DFT results

With HISS, we obtain for V_O + 2 F near the a-HfO₂/a-In₃GaZn₂O₈ interface (0.1 Å into the amorphous HfO2 from interface 1) (remark: one site in one model; shallow levels aren't counted) an equilibrium trap charge state with E_F at E_v of a-In₃GaZn₂O₈ of 1 e and a most stable charge state when E_F lies at the CBM of a-In₃GaZn₂O₈ of 0.00 e.
With HISS, we obtain for an O vacancy next to 2 substitutional N on 2 neighboring O sites, near the interface of amorphous Al₂O₃ on amorphous In₃GaZn₂O₈ (0.4 Å into the amorphous Al2O3 from interface 1) (remark: one site in one model; shallow levels aren't counted; a broken-symmetry spin state) an equilibrium trap charge state with E_F at E_v of a-In₃GaZn₂O₈ of 2 e and a most stable charge state when E_F lies at the CBM of a-In₃GaZn₂O₈ of 0.00 e.